Simulation summary

crystal & symmetry & functional & result \\
\hline
BaCu3Zn2 & Cmcm & r2SCAN meta-GGA & absorption cross section per particle volume (C_abs/V) for a small sphere immersed in water, 400 to 700 nm 24 μm²/μm³; absorption cross section per particle volume (C_abs/V) for a small sphere immersed in water, 700 to 1350 nm 4.1 μm²/μm³ \\
AmK3Si2O7 & Cmcm, No. 63 & r2SCAN meta-GGA & potassium 3p occupation number per atom 6.0; band center ε_3p − E_VBM of occupied K states -14.22 eV; americium 6d occupation number per atom 1.2; band center ε_6d − E_VBM of occupied Am states -4.73 eV; americium 5f occupation number per atom 6.2; band center ε_5f − E_VBM of occupied Am states -0.69 eV \\
MnCu4Al intermetallic & Cmmm, No. 65 & r2SCAN meta-GGA & elastic stiffness constant C44 108 GPa; elastic stiffness constant C55 3.2 GPa; elastic stiffness constant C66 106 GPa \\
magnesium silicide MgSi & P-1, No. 2 & r2SCAN meta-GGA & imaginary part of the dielectric constant due to interband transitions at 0.5 eV 34; imaginary part of the dielectric constant due to interband transitions at 0.75 eV 28; imaginary part of the dielectric constant due to interband transitions at 1 eV 23; imaginary part of the dielectric constant due to interband transitions at 1.25 eV 21; imaginary part of the dielectric constant due to interband transitions at 1.5 eV 18; imaginary part of the dielectric constant due to interband transitions at 2 eV 19 \\
sodium scandium technetium oxide Na3Sc2TcO6 & C2/m, No. 12 & r2SCAN meta-GGA & cell volume per atom 11.4 Å^3/atom \\
PdAu6Zn5 intermetallic & Cmmm, No. 65 & r2SCAN meta-GGA & Pd 4d contribution to N(E_F) in states per eV per Pd atom 0.24; Au 5d contribution to N(E_F) in states per eV per Au atom 0.073; Zn 3d contribution to N(E_F) in states per eV per Zn atom 0.006 \\
SnSb2Se5 & P1, No. 1 & r²SCAN+rVV10 & bulk-to-shear modulus ratio 2.18; longitudinal speed of sound 2.06 km/s; S-wave velocity V_S 1.10 km/s; average speed of sound 1.23 km/s; Θ_D 114 K; theoretical minimum κ_L 0.23 W/m·K \\
calcium yttrium molybdenum oxide CaYMo2O8 & I-4, No. 82 & r²SCAN+U & elastic stiffness constant C16 28.8 GPa \\
Rb2NaC2O6 & R-3m, No. 166 & r2SCAN meta-GGA & average Bader volume per Rb atom 24.1 Å3; average Bader volume per Na atom 8.4 Å3; average Bader volume per C atom 3.1 Å3; average Bader volume per O atom 16.4 Å3 \\
NbMoPt14 intermetallic & P4/mmm, No. 123 & r2SCAN meta-GGA & imaginary part of the dielectric constant due to interband transitions at 3 eV 18; imaginary part of the dielectric constant due to interband transitions at 5 eV 6.1 \\
indium gallium oxide In3GaO6 & R-3, No. 148 & r2SCAN meta-GGA & indium 5s occupation number per atom 0.5; band center ε_5s − E_VBM of occupied In states -4.49 eV; indium 5p occupation number per atom 0.7; band center ε_5p − E_VBM of occupied In states -2.77 eV; gallium 4s occupation number per atom 0.5; band center ε_4s − E_VBM of occupied Ga states -5.35 eV \\
La2Ga4O9 & Pbam & r²SCAN + SOC & SOC-induced valence-band spin splitting 0.00 meV; spin-splitting coefficient α_VB 0.00 eV Å; CB spin splitting 0.00 meV; conduction-band spin-splitting coefficient α 0.00 eV Å \\
CaCuN & P4/mmm & r2SCAN meta-GGA & mean imaginary dielectric constant ε₂ due to interband transitions at wavelengths of 800 to 2500 nm 6.4 \\
Sr4Pt intermetallic & Pm-3m, No. 221 & r2SCAN meta-GGA & platinum 5d occupation number per atom 9.6; mean energy of the filled platinum 5d states measured from the Fermi level -2.83 eV \\
PuNa2GeS4 & P2/m, No. 10 & r2SCAN meta-GGA & magnetic moment 0.00 μB/atom \\
RuAg3Cl2F6 & C2/m, No. 12 & r2SCAN meta-GGA & closest Ru–F contact distance 1.88 angstrom; closest Ag–Cl contact distance 2.46 angstrom \\
BaHg(SeO3)2 & R-3 & r2SCAN meta-GGA & cell volume per atom 16.9 Å^3/atom \\
RbLiNpBr5 & C2/c & HSE06 hybrid DFT & calculated band gap 3.79 eV \\
indium iridium vanadium oxide In7IrVO8 & F-43m, No. 216 & r2SCAN meta-GGA & shear modulus 49.1 GPa; E-modulus 131 GPa; Poisson's ratio 0.33; mass per unit volume 7.38 g/cm3; incompressibility K 131 GPa; elastic anisotropy index Aᵁ 0.71 \\
Ba2Pd6ZnBi intermetallic & C2/m, No. 12 & r2SCAN meta-GGA & unscreened Drude plasma energy 2.35 eV; lowest principal unscreened plasma frequency 1.73 eV; total solar absorptance of an opaque surface 47 %; visible light transmission (VLT) through a 10 nm film 25 %; hyperbolic bandwidth 0.00 eV; mean imaginary dielectric constant ε₂ due to interband transitions at wavelengths of 800 to 2500 nm 27 \\
tantalum chloride TaCl4 & C2/m, No. 12 & r²SCAN+rVV10 & elastic stiffness constant C11 30.1 GPa; elastic stiffness constant C12 8.1 GPa; elastic stiffness constant C13 4.8 GPa; elastic stiffness constant C22 103 GPa; elastic stiffness constant C23 8.6 GPa; elastic stiffness constant C33 31.5 GPa \\
silver subfluoride (Ag2F) & P-3m1, No. 164 & r2SCAN meta-GGA & unscreened Drude plasma energy 4.78 eV; lowest principal unscreened plasma frequency 2.27 eV; position of the lowest plasmon resonance 2.22 eV; interband threshold energy E_ib 2.46 eV; transparency bandwidth above the plasmon resonance 0.24 eV; total solar absorptance of an opaque surface 46 % \\
potassium bismuth cadmium bromide KBiCdBr6 & P-31c, No. 163 & r²SCAN+rVV10 & ΔE(VB1–VB2) 0.00 eV \\
lead copper chloride Pb2Cu2Cl7 & C2/m, No. 12 & r²SCAN+U+rVV10 & magnetic moment 0.00 μB/atom \\
HfCu4Zn intermetallic & F-43m, No. 216 & r2SCAN meta-GGA & E_form -0.17 eV/atom \\
barium yttrium tin oxide Ba4YSn3O12 & Im-3m, No. 229 & r2SCAN meta-GGA & spin contribution to the total magnetic moment with SOC 0.99 μB per formula unit \\
LaNbO4 & Cmc21 & r2SCAN meta-GGA & m_e* 1.70 mₑ \\
Mn2Pt9Ag intermetallic & P4/mmm, No. 123 & r2SCAN meta-GGA & highest spin moment in any atom-centred sphere 4.07 μ_B \\
strontium gallium nitride Sr6Ga5N & R-3c, No. 167 & r2SCAN meta-GGA & absolute value of eQV_zz/h at the nitrogen nucleus 0.278 MHz; highest N NQR frequency 0.209 MHz \\
U4Re7Si6 & Im-3m & r2SCAN meta-GGA & density of states at the Fermi energy 0.51 per eV per atom \\
rubidium rhenium bromide RbRe3Br10 & C2/m, No. 12 & r²SCAN+rVV10 shifted to the HSE06 gap & calculated absorption onset energy minus bandgap 0.02 eV; direct absorption onset at α = 10 μm⁻¹ 1.76 eV; direct optical absorption coefficient α at λ = 589 nm 7.1 per μm; ideal solar conversion efficiency of a 0.5 micron thick PV cell without phonon-assisted absorption 30.9 % \\
La7AsS5 & Cmcm, No. 63 & r²SCAN+rVV10 & average Bader volume per La atom 24.5 Å3; average Bader volume per As atom 34.3 Å3; average Bader volume per S atom 27.7 Å3 \\